Simulation summary

Crystal & Space group & System & Functional & Remark & Result \\
\hline
rhombohedral In$_5$N$_4$P (11$\bar{2}$0) surface & R3m, no. 160 & 3.6 Å thick film & HSE06 & doubtful: it includes the strain energy of another functional's geometry & surface energy 0.77 J/m² \\
Co2NiCuAl4 & P4mm & - & PBEsol & - & density of states within about 0.4 eV of the Fermi level 0.416 states/eV per atom \\